compound  space group  theory  result  observed
NaLaZn$_{2}$O$_{4}$  P2$_{1}$/c, monoclinic  HSE06 hybrid DFT  computed least direct gap 3.74 eV  -
CsAgTe  C2/m, monoclinic  HSE06 hybrid DFT  computed least direct gap 1.65 eV; computed band gap with spin-orbit coupling 1.53 eV  -
K$_{4}$ZnSeS$_{2}$  P2$_{1}$/c, monoclinic  HSE06 hybrid DFT  computed least direct gap 2.88 eV; density 2.49 g/cm³; energy above competing phases 59 meV/atom  -
NaSnP  P63mc  HSE06 hybrid DFT  computed least direct gap 1.80 eV  -
LiBe2AlS4  P21/c  r2SCAN meta-GGA  computed least direct gap 4.27 eV  -
BaCaMgCd$_{6}$P$_{6}$  P312, trigonal  HSE06 hybrid DFT  computed least direct gap 0.85 eV; computed band gap with spin-orbit coupling 0.82 eV  -
Ta$_{2}$Ru$_{4}$ZnSn  I4$_{1}$/amd, tetragonal  HSE06 hybrid DFT  computed least direct gap 0.26 eV; density 13.11 g/cm³; energy above competing phases -132 meV/atom  -
CaO$_{2}$ (calcium peroxide)  Pa$\bar{3}$, cubic  HSE06 hybrid DFT  computed least direct gap 5.83 eV; density 3.01 g/cm³; energy above competing phases 58 meV/atom  CaO2 (I4/mmm): density = 3.23 g/cm³